DFT results

formula  symmetry  system  theory  remark  result
V<sub>2</sub>MgO<sub>5</sub>  Cmcm, No. 63  at p = 3 GPa  PBEsol  -  hole effective mass (harmonic mean over directions) 4.505 m_0
C<sub>4</sub>H<sub>12</sub>Br<sub>4</sub>FeAs  F-43m, No. 216  at p = 2 GPa  r2SCAN+rVV10  -  hole effective mass (harmonic mean over directions) 0.864 m_0; largest local magnetic moment (spin contribution) 3.829 μ_B
Li3SO4F  P-43m  -  LDA+U  doubtful  hole effective mass (harmonic mean over directions) 4.842 m_0
2H delafossite AlAgO<sub>2</sub>  -  shear strain of +3.6% between the [11-20] and [1-100] directions  GLLB-SC  doubtful  hole effective mass (harmonic mean over directions) 2.738 m_0
C<sub>16</sub>H<sub>11</sub>ClO  P1, No. 1  (001) plane strained biaxially by -1%  r2SCAN+D3(BJ)-ATM  -  hole effective mass (harmonic mean over directions) 2.571 m_0
La<sub>2</sub>Ba<sub>2</sub>O<sub>5</sub>  P2<sub>1</sub>/c, No. 14  -  LDA  doubtful  hole effective mass (harmonic mean over directions) 2.586 m_0
Mg2Cd3Se3Te2  R3m  -  LDA  doubtful: the gap is so narrow that the bands may be inverted  hole effective mass (harmonic mean over directions) 0.207 m_0
CuCNSe  P6<sub>3</sub>mc, No. 186  -  LDA  -  hole effective mass (harmonic mean over directions) 0.474 m_0
CH<sub>7</sub>P<sub>7</sub>O<sub>4</sub>  Pc, No. 7  at p = 4.5 GPa  rVV10  doubtful  hole effective mass (harmonic mean over directions) 1.286 m_0
In<sub>2</sub>Sc<sub>2</sub>P<sub>3</sub>F<sub>3</sub>  C2, No. 5  under uniaxial strain of +3% in the [010] direction  r2SCAN  -  hole effective mass (harmonic mean over directions) 1.321 m_0; strain-induced change in total energy 2.550 meV per atom; σ (uniaxial, tension positive) 1.442 GPa
InGa6N7  R3m  -1% uniaxial strain along [1-100]  r2SCAN  -  hole effective mass (harmonic mean over directions) 0.599 m_0; strain-induced change in total energy 1.031 meV per atom; σ (uniaxial, tension positive) -2.589 GPa
In<sub>2</sub>BaB<sub>2</sub>O<sub>7</sub>  Cmcm, No. 63  -  r2SCAN-L  -  hole effective mass (harmonic mean over directions) 2.224 m_0
K2NiF4-type Ca<sub>2</sub>SiO<sub>4</sub>  I4/mmm, No. 139  at p = 4 GPa  GLLB-SC  -  hole effective mass (harmonic mean over directions) 1.283 m_0
SnGaKS<sub>4</sub>  I-4, No. 82  -  SCAN  -  hole effective mass (harmonic mean over directions) 1.246 m_0
SrBaNa<sub>2</sub>B<sub>2</sub>O<sub>6</sub>  C2/m, No. 12  ordered, space group C2/m, 60% unlike pairs  r2SCAN  doubtful  hole effective mass (harmonic mean over directions) 4.932 m_0
Zn<sub>3</sub>Pb<sub>2</sub>Mg<sub>2</sub>S<sub>7</sub>  Cm, No. 8  -  r2SCAN  -  hole effective mass (harmonic mean over directions) 1.464 m_0
triclinic ordered RbTe0.5Se0.5S2  No. 1  uniaxial strain ε = +2.4% along [001]  r2SCAN  doubtful  hole effective mass (harmonic mean over directions) 1.299 m_0
GaScYN<sub>3</sub>  Imm2, No. 44  at p = 2.5 GPa  r2SCAN  -  hole effective mass (harmonic mean over directions) 0.502 m_0
MgGeS<sub>3</sub>  C2/c, No. 15  -  SCAN  -  hole effective mass (harmonic mean over directions) 1.149 m_0
CO<sub>2</sub>  Pbcn, No. 60  -  LDA  -  hole effective mass (harmonic mean over directions) 2.511 m_0
1:2 ordered perovskite Ta<sub>2</sub>MgBa<sub>3</sub>O<sub>9</sub>  -  -  r2SCAN  doubtful  hole effective mass (harmonic mean over directions) 1.313 m_0
ZrSi<sub>4</sub>C<sub>5</sub>  R3m, No. 160  -  LAK  -  hole effective mass (harmonic mean over directions) 0.373 m_0
Ga<sub>2</sub>Se<sub>3</sub>S<sub>2</sub>  Cm, No. 8  -  mBEEF  -  hole effective mass (harmonic mean over directions) 0.404 m_0
ZnGa2SnO6  R3  -  HSE06  doubtful  hole effective mass (harmonic mean over directions) 2.276 m_0
HfO<sub>2</sub>  Pbcn, No. 60  under uniaxial strain of -0.75% in the [001] direction  PBEsol  -  hole effective mass (harmonic mean over directions) 2.627 m_0; strain-induced change in total energy 0.529 meV per atom; σ (uniaxial, tension positive) -1.642 GPa
C<sub>8</sub>H<sub>26</sub>Al<sub>2</sub>N<sub>4</sub>  P-1, No. 2  (001) plane strained biaxially by -1%  r2SCAN+D3(BJ)  -  hole effective mass (harmonic mean over directions) 2.878 m_0; strain-induced change in total energy 0.073 meV per atom; half-trace of the in-plane stress tensor (compression negative) -0.250 GPa
YOBr  R-3m, No. 166  -  rev-vdW-DF2  -  hole effective mass (harmonic mean over directions) 2.225 m_0; shear modulus (VRH average) 19.33 GPa; Young's modulus E in the Hill approximation 49.90 GPa; elastic stiffness c11 119.8 GPa; elastic stiffness c12 42.19 GPa
SnGe<sub>4</sub>Te<sub>5</sub>  Cm, No. 8  +2% uniaxial deformation along [100], cell otherwise fixed  LDA  -  hole effective mass (harmonic mean over directions) 0.082 m_0
BiScNa<sub>2</sub>Se<sub>2</sub>S<sub>2</sub>  P2/m, No. 10  (001) plane strained biaxially by +1.5%  vdW-DF-cx  -  hole effective mass (harmonic mean over directions) 0.414 m_0; strain-induced change in total energy 3.092 meV per atom; half-trace of the in-plane stress tensor (compression negative) 1.489 GPa
ZnCuAgSiS<sub>4</sub>  I-4, No. 82  -  r2SCAN  -  hole effective mass (harmonic mean over directions) 0.594 m_0
SrSnZr2O6  R3  -  LDA  -  hole effective mass (harmonic mean over directions) 1.329 m_0
wolframite-type WZnO<sub>4</sub>  -  at p = 5 GPa  r2SCAN  doubtful  hole effective mass (harmonic mean over directions) 1.619 m_0